| Formula | Symmetry | Case | Functional | Remark | Result |
|---|---|---|---|---|---|
| amorphous In-Ga-Zn-O (In:Ga:Zn = 3:1:1) | - | O atom (bonded to 2 In, 1 Ga and 1 Zn; 4.00 Å from the defect) at interstitial H (charge -1; as a hydroxyl; nearest metals In at 2.4 Å, In at 2.5 Å, In at 2.9 Å, Ga at 2.9 Å and Ga at 3.3 Å) | LAK on r2SCAN geometries | such values missed their lab check; a learned potential made the glass; metals trap two of the electrons, and in HSE06 such forms are almost never as stable as charge +1 | C_Q (e²qQ/h) of ¹⁷O 2.17 MHz |
| a-InGaZnO4 (cooling rate 3 K/ps) | - | O atom (bonded to 1 In and 2 Ga; 2.78 Å from the defect) at an O vacancy holding one H (charge -1; as H on metal; the missing O was bonded to 1 Ga and 2 Zn; nearest metals Ga at 1.8 Å, Zn at 2.0 Å, Zn at 2.7 Å, Ga at 3.0 Å and Ga at 3.3 Å) | DFT (r2SCAN) | such values missed their lab check; a learned potential made the glass; metals trap two of the electrons, and in HSE06 such forms are almost never as stable as charge +1; includes a lasting rearrangement of the glass | C_Q (e²qQ/h) of ¹⁷O 4.55 MHz; asymmetry ηQ of the quadrupole coupling tensor 0.14 |
| β-Si3N4 | P63/m | Ti-for-Si substitution, net charge -2, S = 1 spin state, roughly Cs-symmetric | DD-PBE0 on HSE06 geometries | - | spin population summed over all N atoms 0.31 electrons; spin population summed over all Si atoms 0.22 electrons; spin population summed over all Ti atoms 1.47 electrons |
| orthorhombic NbNiAs | Pnma | crystal structure from r2SCAN, cell edges b, a, c in order of increasing length | LAK + Boltzmann transport with a constant mean free path | not checked against measurements | orbital contribution to the transverse MR ratio (3-axis avg., B·λ = 100 T·nm) 7.8 %; orbital contribution to the transverse MR ratio (3-axis avg., B·λ = 1000 T·nm) 200 %; relative resistivity change from orbital motion in a longitudinal magnetic field, averaged over three axes at Bℓ = 100 T nm 4.1 %; relative resistivity change from orbital motion in a longitudinal magnetic field, averaged over three axes at Bℓ = 1000 T nm 43 % |
| gaseous In(Me)3 | - | from the crystal with space group P42/n, 8 formula units per primitive cell | rev-vdW-DF2 | - | molecular dipole moment 0.01 D; mean In-C bond length 2.184 Å |
| hexagonal Ti2AlC | P63/mmc | vacancy-assisted Cu migration, replacing aluminum, with an aluminum-site vacancy as its partner | DFT (r2SCAN) | not checked against measurements; activation energies built on it missed their lab check | migration energy in the (001) plane 0.93 eV; highest saddle-point energy for solute jumps, relative to the most stable solute–vacancy pair 0.42 eV |
| Al-terminated θ-CuAl2(001) surface with one Al atom at 2.3 Å depth replaced by Zr | - | - | rev-vdW-DF2 | - | height h of Zr above the top atoms of the bare surface -2.20 Å; off-site displacement of Zr 0.13 Å; distance between Zr and the closest Cu atom 2.70 Å; distance between Zr and the closest Al atom 2.86 Å; partial charge on Zr from Bader analysis 1.08 e; largest atomic displacement in the host lattice 0.33 Å |
| O-doped rock-salt (Fm3̄m) GaN with 12.5% O on the anion sublattice and 4.17% charge-compensating vacancies on the cation sublattice | - | Ga46N42O6 supercell, cell shape and volume relaxed to zero stress | r2SCAN+rVV10 | - | cell volume per cation 18.74 Å^3 |
| I atom transfer from adsorbed SiI3N(CH3)2 to the Si-terminated C54-TiSi2(111) surface, leaving SiI2N(CH3)2* | - | - | RPBE//rev-vdW-DF2 | - | Ea,app (from the gas-phase reactant) 0.87 eV |
| wurtzite AlN with Mg on 25% of the cation sites and Ta on 12.5% of the cation sites | - | (0001) film at -1% biaxial strain, one quasi-random Al30Mg12Ta6N48 cell | DFT-PBEsol | not checked against measurements | c-axis longitudinal speed of sound under open-circuit conditions 7.84 km s⁻¹ |
| amorphous In-Zn mixed oxide with a molar In-to-Zn ratio of 1:2 | - | O atom (bonded to 1 In and 3 Zn; 3.03 Å from the defect) at an O vacancy (charge +2; the missing O was bonded to 1 In and 3 Zn; nearest metals Zn at 2.0 Å, Zn at 2.2 Å, In at 2.4 Å, Zn at 2.7 Å and Zn at 3.3 Å) | LAK on r2SCAN geometries | such values missed their lab check; a learned potential made the glass; includes a lasting rearrangement of the glass | C_Q (e²qQ/h) of ¹⁷O 2.81 MHz |
| AlCl2(OH2)⁺ formation from gas-phase AlCl3(OH2) (e⁻ + AlCl3(OH2) → AlCl2(OH2)⁺ + Cl + 2e⁻) | - | - | r2SCAN-D4//ωB97X-D3(BJ) | not checked against measurements | thermodynamic threshold energy at 0 K 11.56 eV |